crystal	space group	theory	result
monoclinic RbCa2NpBr8	No. 10	r2SCAN+U	average QTAIM charge of Rb 0.84 e; average QTAIM charge of Ca 1.59 e; average QTAIM charge of Np 2.02 e; average QTAIM charge of Br -0.76 e
monoclinic Sr2YAgS4	No. 10	r²SCAN	calculated direct gap Eg^dir 1.77 eV
monoclinic V6P2N	No. 12	r²SCAN	average QTAIM charge of V 0.83 e; average QTAIM charge of P -1.64 e; average QTAIM charge of N -1.70 e
monoclinic Tl(NH3)2F	No. 15	r2SCAN+rVV10	atomic volume 10.4 Å³ per atom